[PET-OMat-S (machine-learned potential)] Al5As2GaP4 in P3m1, trigonal: elastic stiffness coefficient c44 = 39.12 GPa, Hill-averaged Poisson ratio = 0.254, theoretical Vickers hardness (H_v, empirical model) = 6.706 GPa
[PET-OMat-S+D3(BJ) (machine-learned potential)] BiSbSe2Te in R3m, rhombohedral: elastic stiffness coefficient c44 = 24.91 GPa, Hill-averaged Poisson ratio = 0.271
[PET-OMat-S (machine-learned potential)] CaZnPtGe2 in I-4m2: elastic stiffness coefficient c44 = 14.83 GPa, Hill-averaged Poisson ratio = 0.379, longitudinal wave velocity of the polycrystalline aggregate = 3.656 km/s, transverse sound velocity v_t of the polycrystalline aggregate = 1.616 km/s, elastic Debye temperature θ_D = 202.9 K
[SevenNet-0+D3(BJ) (machine-learned potential)] Zn5S4Se in I-4: elastic stiffness coefficient c44 = 39.81 GPa, max. Γ phonon freq. (computed cell) = 292.5 cm-1, Hill-averaged Poisson ratio = 0.329, longitudinal wave velocity of the polycrystalline aggregate = 5.040 km/s, transverse sound velocity v_t of the polycrystalline aggregate = 2.545 km/s, elastic Debye temperature θ_D = 312.5 K
[PET-MAD-S 1.6 (machine-learned potential)] GeLaRu2Si in I4mm, tetragonal: elastic stiffness coefficient c44 = 47.21 GPa, Hill-averaged Poisson ratio = 0.299, longitudinal wave velocity of the polycrystalline aggregate = 4.371 km/s, transverse sound velocity v_t of the polycrystalline aggregate = 2.341 km/s, elastic Debye temperature θ_D = 294.7 K
[PET-MAD-S 1.6 (machine-learned potential)] Ag2MgPt5 in I4/mmm, tetragonal: elastic stiffness coefficient c44 = 69.22 GPa, Hill-averaged Poisson ratio = 0.352, longitudinal wave velocity of the polycrystalline aggregate = 3.736 km/s, transverse sound velocity v_t of the polycrystalline aggregate = 1.784 km/s, elastic Debye temperature θ_D = 238.2 K
[PET-MAD-S 1.6 (machine-learned potential)] SrInP in P4/nmm: elastic stiffness coefficient c44 = 20.29 GPa, Hill-averaged Poisson ratio = 0.234, longitudinal wave velocity of the polycrystalline aggregate = 4.010 km/s, transverse sound velocity v_t of the polycrystalline aggregate = 2.362 km/s, elastic Debye temperature θ_D = 253.1 K
[PET-MAD-S 1.6 (machine-learned potential)] Au7In3 in P-3c1, trigonal: elastic stiffness coefficient c44 = 9.82 GPa, Hill-averaged Poisson ratio = 0.425
[PET-OMAD-S (machine-learned potential)] Ba2H2S in P-3m1, trigonal: elastic stiffness coefficient c44 = 18.59 GPa, Hill-averaged Poisson ratio = 0.290, longitudinal wave velocity of the polycrystalline aggregate = 3.790 km/s, transverse sound velocity v_t of the polycrystalline aggregate = 2.061 km/s, elastic Debye temperature θ_D = 234.5 K
[SevenNet-0 (machine-learned potential)] Ga3HfZn3 in R-3m, rhombohedral: elastic stiffness coefficient c44 = 23.35 GPa, Hill-averaged Poisson ratio = 0.329, longitudinal wave velocity of the polycrystalline aggregate = 3.886 km/s, transverse sound velocity v_t of the polycrystalline aggregate = 1.964 km/s, elastic Debye temperature θ_D = 248.6 K
[PET-OMAD-S (machine-learned potential)] Au2Nb2V in I4/mmm, tetragonal: elastic stiffness coefficient c44 = 34.43 GPa, Hill-averaged Poisson ratio = 0.381, longitudinal wave velocity of the polycrystalline aggregate = 4.420 km/s, transverse sound velocity v_t of the polycrystalline aggregate = 1.938 km/s, elastic Debye temperature θ_D = 256.5 K
[PET-OMat-S (machine-learned potential)] CoHfInTi in P4mm, tetragonal: elastic stiffness coefficient c44 = 22.75 GPa, Hill-averaged Poisson ratio = 0.402, longitudinal wave velocity of the polycrystalline aggregate = 3.926 km/s, transverse sound velocity v_t of the polycrystalline aggregate = 1.588 km/s, elastic Debye temperature θ_D = 206.3 K
[PET-OMat-S (machine-learned potential)] RuV4W in P4/mmm, tetragonal: elastic stiffness coefficient c44 = 67.03 GPa, Hill-averaged Poisson ratio = 0.332, longitudinal wave velocity of the polycrystalline aggregate = 5.794 km/s, transverse sound velocity v_t of the polycrystalline aggregate = 2.903 km/s, elastic Debye temperature θ_D = 403.8 K
[MACE-MPA-0 (machine-learned potential)] GeMn3Sc2 in P6_3/mmc, hexagonal: elastic stiffness coefficient c44 = 47.97 GPa, Hill-averaged Poisson ratio = 0.331, longitudinal wave velocity of the polycrystalline aggregate = 5.521 km/s, transverse sound velocity v_t of the polycrystalline aggregate = 2.775 km/s, elastic Debye temperature θ_D = 377.4 K
[SevenNet-0 (machine-learned potential)] Al5Fe4Ga in P4/mmm, tetragonal (remark: doubtful: it relaxed to a cell whose proportions differ from the given one's by over 8%): elastic stiffness coefficient c44 = 12.91 GPa, Hill-averaged Poisson ratio = 0.393, longitudinal wave velocity of the polycrystalline aggregate = 5.554 km/s, transverse sound velocity v_t of the polycrystalline aggregate = 2.333 km/s, elastic Debye temperature θ_D = 336.8 K
[MACE-MPA-0 (machine-learned potential)] rutile TiO2 in P42/mnm: elastic stiffness coefficient c44 = 109.0 GPa, Hill-averaged Poisson ratio = 0.278; vs experiment: C44 124 GPa (rutile, 298 K), Poisson's ratio 0.27 (rutile, isotropic average)
[MACE-MPA-0+D3(BJ) (machine-learned potential)] GeInTe in R-3m, rhombohedral: elastic stiffness coefficient c44 = 9.98 GPa, Hill-averaged Poisson ratio = 0.279
[MACE-MPA-0 (machine-learned potential)] CoNiRu in I4mm, tetragonal: elastic stiffness coefficient c44 = 148.6 GPa, Hill-averaged Poisson ratio = 0.274, longitudinal wave velocity of the polycrystalline aggregate = 6.208 km/s, transverse sound velocity v_t of the polycrystalline aggregate = 3.464 km/s, elastic Debye temperature θ_D = 501.3 K
[HSE] Br5Cs2In in I4mm, tetragonal: elastic stiffness coefficient c44 = 3.48 GPa, Hill-averaged Poisson ratio = 0.350, longitudinal wave velocity of the polycrystalline aggregate = 1.744 km/s, transverse sound velocity v_t of the polycrystalline aggregate = 0.837 km/s, elastic Debye temperature θ_D = 79.58 K
[EAM (force field)] Co2Pt3Cu in P4/mmm: elastic stiffness coefficient c44 = 92.15 GPa, Hill-averaged Poisson ratio = 0.372, longitudinal wave velocity of the polycrystalline aggregate = 4.290 km/s, transverse sound velocity v_t of the polycrystalline aggregate = 1.938 km/s, elastic Debye temperature θ_D = 277.7 K
[MACE-MPA-0 (machine-learned potential)] MnNi3Zn2 in P-3m1, trigonal: elastic stiffness coefficient c44 = 43.94 GPa, Hill-averaged Poisson ratio = 0.362, longitudinal wave velocity of the polycrystalline aggregate = 5.015 km/s, transverse sound velocity v_t of the polycrystalline aggregate = 2.332 km/s, elastic Debye temperature θ_D = 339.9 K
[SevenNet-l3i5 (machine-learned potential)] Y3CBi in P63/mmc: elastic stiffness coefficient c44 = 0.68 GPa, Hill-averaged Poisson ratio = 0.418
[EAM (force field)] CoCu2Ni in P3m1, trigonal: elastic stiffness coefficient c44 = 52.79 GPa, Hill-averaged Poisson ratio = 0.303, longitudinal wave velocity of the polycrystalline aggregate = 5.056 km/s, transverse sound velocity v_t of the polycrystalline aggregate = 2.686 km/s, elastic Debye temperature θ_D = 396.6 K
[SevenNet-l3i5 (machine-learned potential)] Al4Ga4Mg5 in I4/m, tetragonal: elastic stiffness coefficient c44 = 9.37 GPa, Hill-averaged Poisson ratio = 0.394, longitudinal wave velocity of the polycrystalline aggregate = 4.409 km/s, transverse sound velocity v_t of the polycrystalline aggregate = 1.845 km/s, elastic Debye temperature θ_D = 231.2 K